DFT results

HSE06 predicts that Sn4Ge4Se3STe4 in Cm (remark: doubtful: it includes the strain energy of another functional's geometry) has a ΔE_mix vs. Pm SnGeSTe and Pm SnGeSeTe of 2.088 meV atom⁻¹.